First-principles data

Crystal  Case  Method  Remark  Core-level Rh 3d5/2 binding energy (from the Fermi level, calibrated to one measured line) [eV]  Core-level Rh 3d5/2 binding-energy shift (relative to the substrate's own line) [eV]
uncovered (111) face of rhodium  surface Rh atom (bonded to 9 Rh, and to Si of the adsorbate; 0.1 Å above the adsorbate-free surface's top heavy atom) beside reacted SiHCl3 (split into Cl2Si (on Rh), H (on Rh) and Cl (on Rh)), areal coverage of 1.01 per square nanometer  RPBE ΔSCF on r2SCAN+rVV10 geometries  its lab check passed, but had no case like this; other products may be lower  306.94  -0.28